crystal & space group & theory & remark & energy of formation [eV per atom] \\
\hline
ordered Si0.5Ge0.5O2 & Cm & MACE-MPA-0+D3(BJ) (machine-learned potential) & - & -2.38 \\
Ba2CuPtGe6 & Amm2 & PBEsol & - & -0.56 \\
In4Cu2SbPSe4 & C222 & PBEsol & - & -0.29 \\
Ni2HfP2 & P-3m1 & PBEsol & - & -0.94 \\
Nb2VSi2 & P4/mbm & r2SCAN+SOC & - & -0.66 \\
SnZn2Ti & P4/mmm & HSE06 & - & -0.21 \\
PtNb & Pmma & PET-OMAD-S (machine-learned potential) & - & -0.65 \\
TaZr2TiN4 & Pmm2 & GAM & - & -0.83 \\
TiWHf2Si4 & Pmm2 & BEEF-vdW & - & -0.30 \\
HfZrSnTe6 & P312 & HSE06+D3(BJ) & - & -0.67 \\
ZrSc5Ru2Pt4 & I4/mmm & SG4 & - & -0.94 \\
SnRuCoMn & Pmmm & HSE06 & doubtful & -0.21 \\
TaZr4ScSi4 & P4/m & MS1 & - & -0.76 \\
AlGaInAs3 & Cm & AM05 & - & -0.33 \\
Cd2SiS4 & I-42m & PBEsol & - & -0.67 \\
Al3MoSc2 & R-3m & LDA & - & -0.45 \\
ordered Ta0.5Nb0.5As0.5P0.5 & Pmm2 & r2SCAN-L & - & -0.80 \\
ordered Zr0.25Ti0.75AuAl & C2/m & PBEsol & - & -0.56 \\
BaCdCO3F2 & P63/m & SevenNet-0 (machine-learned potential) & - & -2.30 \\
cubic double perovskite BiLuBa2O6 & - & r2SCAN+D3(BJ) & - & -2.73 \\
PbCd4Se5 & Imm2 & LDA & doubtful: it includes the strain energy of another functional's geometry & -0.44 \\
ZnAg2GeS3Te & Cm & SevenNet-0 (machine-learned potential) & - & -0.32 \\
KNaLi2Be4Sb4 & C2/m & PBEsol & - & -0.21 \\
Hf2Zr2TiCrN6 & C2 & HSE06 & not the ground state & -1.59 \\
AlYScN3 & P-3m1 & PBEsol & - & -1.60 \\
ordered Mg0.2Zn0.8Te & I-4 & LDA & doubtful: it includes the strain energy of another functional's geometry & -0.46 \\
CdMgSeTe & I212121 & r2SCAN & - & -0.95 \\
InLi5O4 & C2/m & HSE06 & - & -1.76 \\
CuTa & P-6m2 & r2SCAN+D3(BJ)-ATM & - & 0.29 \\
AlPt2CdBa & I-4m2 & SevenNet-l3i5 (machine-learned potential) & - & -0.71 \\
PdCu2Ag & P4/mmm & MS2 & doubtful: it includes the strain energy of another functional's geometry & -0.02 \\
Ag2MgSr3 & P4/mmm & r2SCAN & - & -0.16 \\